formula, symmetry, system, functional, result
Sc2HfAlC, P4/mmm, -, PBEsol, "resistivity times mean free path, ρλ (in the basal plane) 22.16 10⁻¹⁶ Ω m²; resistivity times mean free path, ρλ (along c) 17.01 10⁻¹⁶ Ω m²; Poisson's ratio (Hill average) 0.186; longitudinal speed of sound in a polycrystal 6.592 km/s; transverse speed of sound in a polycrystal 4.095 km/s; elastic Debye temperature 517.6 K"
V₄GaGe, P4/mmm, -, PBEsol, "resistivity times mean free path, ρλ (in the basal plane) 11.60 10⁻¹⁶ Ω m²; resistivity times mean free path, ρλ (along c) 29.16 10⁻¹⁶ Ω m²; Poisson's ratio (Hill average) 0.287; longitudinal speed of sound in a polycrystal 6.515 km/s; transverse speed of sound in a polycrystal 3.561 km/s; elastic Debye temperature 498.4 K"
TiCoAl, I4mm, -0.5% uniaxial strain along [001], r2SCAN, "resistivity times mean free path, ρλ (in the basal plane) 12.30 10⁻¹⁶ Ω m²; resistivity times mean free path, ρλ (along c) 14.39 10⁻¹⁶ Ω m²"
RuRhGa₂, P4/mmm, -, r2SCAN, "resistivity times mean free path, ρλ (in the basal plane) 11.86 10⁻¹⁶ Ω m²; resistivity times mean free path, ρλ (along c) 11.82 10⁻¹⁶ Ω m²"
CaZnGa₂, R3̄m, -, r2SCAN, "resistivity times mean free path, ρλ (in the basal plane) 14.02 10⁻¹⁶ Ω m²; resistivity times mean free path, ρλ (along c) 17.73 10⁻¹⁶ Ω m²"
HfNbC₂, P6̄m2, -, PBEsol, "resistivity times mean free path, ρλ (in the basal plane) 25.24 10⁻¹⁶ Ω m²; resistivity times mean free path, ρλ (along c) 8.587 10⁻¹⁶ Ω m²"
Si3C, P3m1, at 10 GPa, r2SCAN, "resistivity times mean free path, ρλ (in the basal plane) 16.28 10⁻¹⁶ Ω m²; resistivity times mean free path, ρλ (along c) 33.89 10⁻¹⁶ Ω m²"
ScZrZn, P4/nmm, -, PBEsol, "resistivity times mean free path, ρλ (in the basal plane) 13.33 10⁻¹⁶ Ω m²; resistivity times mean free path, ρλ (along c) 29.60 10⁻¹⁶ Ω m²; Poisson's ratio (Hill average) 0.286; longitudinal speed of sound in a polycrystal 5.007 km/s; transverse speed of sound in a polycrystal 2.740 km/s; elastic Debye temperature 336.2 K"
HfInTe₂, R3̄m, on the lattice of HfInSe2, r2SCAN, "resistivity times mean free path, ρλ (in the basal plane) 14.90 10⁻¹⁶ Ω m²; resistivity times mean free path, ρλ (along c) 21.96 10⁻¹⁶ Ω m²"
SrMgCu₂Ge₂, P3̄m1, -, PBEsol, "resistivity times mean free path, ρλ (in the basal plane) 13.35 10⁻¹⁶ Ω m²; resistivity times mean free path, ρλ (along c) 16.85 10⁻¹⁶ Ω m²; Poisson's ratio (Hill average) 0.235; longitudinal speed of sound in a polycrystal 4.793 km/s; transverse speed of sound in a polycrystal 2.820 km/s; elastic Debye temperature 351.6 K"
Sr₂PtZn, R3m, -, r2SCAN, "resistivity times mean free path, ρλ (in the basal plane) 19.89 10⁻¹⁶ Ω m²; resistivity times mean free path, ρλ (along c) 22.39 10⁻¹⁶ Ω m²"
PtAuNi₂Si₂, P3m1, -, PBEsol, "resistivity times mean free path, ρλ (in the basal plane) 10.39 10⁻¹⁶ Ω m²; resistivity times mean free path, ρλ (along c) 15.22 10⁻¹⁶ Ω m²; Poisson's ratio (Hill average) 0.418; longitudinal speed of sound in a polycrystal 4.219 km/s; transverse speed of sound in a polycrystal 1.584 km/s; elastic Debye temperature 223.6 K"
BaGaSi, P-6m2, -, PBEsol, "resistivity times mean free path, ρλ (in the basal plane) 16.40 10⁻¹⁶ Ω m²; resistivity times mean free path, ρλ (along c) 44.91 10⁻¹⁶ Ω m²"
Mg₂HfIn, P4/mmm, -, r2SCAN, "resistivity times mean free path, ρλ (in the basal plane) 17.94 10⁻¹⁶ Ω m²; resistivity times mean free path, ρλ (along c) 17.32 10⁻¹⁶ Ω m²"
TiTa2, I4/mmm, on the lattice of TiV2, PBEsol, "resistivity times mean free path, ρλ (in the basal plane) 3.275 10⁻¹⁶ Ω m²; resistivity times mean free path, ρλ (along c) 4.484 10⁻¹⁶ Ω m²"
BaCa2LaAu, P4/mmm, -, PBEsol, "resistivity times mean free path, ρλ (in the basal plane) 28.89 10⁻¹⁶ Ω m²; resistivity times mean free path, ρλ (along c) 18.25 10⁻¹⁶ Ω m²; Poisson's ratio (Hill average) 0.287; longitudinal speed of sound in a polycrystal 3.183 km/s; transverse speed of sound in a polycrystal 1.740 km/s; elastic Debye temperature 169.4 K"
YMgRh₂Ge₂, P3̄m1, -, PBEsol, "resistivity times mean free path, ρλ (in the basal plane) 11.89 10⁻¹⁶ Ω m²; resistivity times mean free path, ρλ (along c) 14.93 10⁻¹⁶ Ω m²; Poisson's ratio (Hill average) 0.290; longitudinal speed of sound in a polycrystal 5.057 km/s; transverse speed of sound in a polycrystal 2.749 km/s; elastic Debye temperature 354.7 K"
ScCu₂, P6/mmm, -, PBEsol, "resistivity times mean free path, ρλ (in the basal plane) 7.375 10⁻¹⁶ Ω m²; resistivity times mean free path, ρλ (along c) 12.31 10⁻¹⁶ Ω m²"
NbHfC, P3m1, -, r2SCAN, "resistivity times mean free path, ρλ (in the basal plane) 8.751 10⁻¹⁶ Ω m²; resistivity times mean free path, ρλ (along c) 8.965 10⁻¹⁶ Ω m²"
YSc₂GaN, P4/mmm, -, PBEsol, "resistivity times mean free path, ρλ (in the basal plane) 20.39 10⁻¹⁶ Ω m²; resistivity times mean free path, ρλ (along c) 19.68 10⁻¹⁶ Ω m²; Poisson's ratio (Hill average) 0.200; longitudinal speed of sound in a polycrystal 6.709 km/s; transverse speed of sound in a polycrystal 4.111 km/s; elastic Debye temperature 517.5 K"
ordered Ta₀.₅Nb₀.₅WC, P3m1, -, PBEsol, "resistivity times mean free path, ρλ (in the basal plane) 11.65 10⁻¹⁶ Ω m²; resistivity times mean free path, ρλ (along c) 9.931 10⁻¹⁶ Ω m²; Poisson's ratio (Hill average) 0.260; longitudinal speed of sound in a polycrystal 6.000 km/s; transverse speed of sound in a polycrystal 3.417 km/s; elastic Debye temperature 481.4 K"
V₂Co, I4/mcm, -, PBEsol, "resistivity times mean free path, ρλ (in the basal plane) 11.30 10⁻¹⁶ Ω m²; resistivity times mean free path, ρλ (along c) 9.164 10⁻¹⁶ Ω m²; Poisson's ratio (Hill average) 0.356; longitudinal speed of sound in a polycrystal 6.627 km/s; transverse speed of sound in a polycrystal 3.130 km/s; elastic Debye temperature 455.4 K"
bcc Ba, -, -3% biaxial strain in the (001) plane, PBEsol, "resistivity times mean free path, ρλ (in the basal plane) 23.37 10⁻¹⁶ Ω m²; resistivity times mean free path, ρλ (along c) 21.62 10⁻¹⁶ Ω m²; energy relative to the unstrained cell 3.421 meV/atom; mean in-plane stress, positive in tension -0.308 GPa"
Ba₄CuZn, P4/mmm, -, PBEsol, "resistivity times mean free path, ρλ (in the basal plane) 14.01 10⁻¹⁶ Ω m²; resistivity times mean free path, ρλ (along c) 27.45 10⁻¹⁶ Ω m²; Poisson's ratio (Hill average) 0.236; longitudinal speed of sound in a polycrystal 2.510 km/s; transverse speed of sound in a polycrystal 1.475 km/s; elastic Debye temperature 144.1 K"
YAu₂, I4/mmm, -, PBEsol, "resistivity times mean free path, ρλ (in the basal plane) 16.45 10⁻¹⁶ Ω m²; resistivity times mean free path, ρλ (along c) 13.87 10⁻¹⁶ Ω m²"
Ti₃In, I4/mmm, -, r2SCAN, "resistivity times mean free path, ρλ (in the basal plane) 11.57 10⁻¹⁶ Ω m²"
Mg₄ZnSn, P4/mmm, -, PBEsol, "resistivity times mean free path, ρλ (in the basal plane) 16.10 10⁻¹⁶ Ω m²; resistivity times mean free path, ρλ (along c) 18.04 10⁻¹⁶ Ω m²; Poisson's ratio (Hill average) 0.259; longitudinal speed of sound in a polycrystal 4.746 km/s; transverse speed of sound in a polycrystal 2.706 km/s; elastic Debye temperature 311.5 K"
Ba₂NiGe, R3m, on the lattice of Ba2PdGe, r2SCAN, "resistivity times mean free path, ρλ (in the basal plane) 37.39 10⁻¹⁶ Ω m²; resistivity times mean free path, ρλ (along c) 138.1 10⁻¹⁶ Ω m²"
SrMgAuAg, R3m, -, r2SCAN, "resistivity times mean free path, ρλ (in the basal plane) 11.09 10⁻¹⁶ Ω m²; resistivity times mean free path, ρλ (along c) 23.43 10⁻¹⁶ Ω m²"
Y3Zn2Ga, P-3m1, -, PBEsol, "resistivity times mean free path, ρλ (in the basal plane) 14.59 10⁻¹⁶ Ω m²; resistivity times mean free path, ρλ (along c) 15.89 10⁻¹⁶ Ω m²; Poisson's ratio (Hill average) 0.263; longitudinal speed of sound in a polycrystal 4.540 km/s; transverse speed of sound in a polycrystal 2.574 km/s; elastic Debye temperature 304.6 K"
face-centered cubic Au, -, -0.75% uniaxial strain along [111], r2SCAN, "resistivity times mean free path, ρλ (in the basal plane) 8.464 10⁻¹⁶ Ω m²; resistivity times mean free path, ρλ (along c) 8.455 10⁻¹⁶ Ω m²"
TiGaAl, P6̄m2, on the lattice of ScGaAl, r2SCAN, "resistivity times mean free path, ρλ (in the basal plane) 23.19 10⁻¹⁶ Ω m²; resistivity times mean free path, ρλ (along c) 7.475 10⁻¹⁶ Ω m²"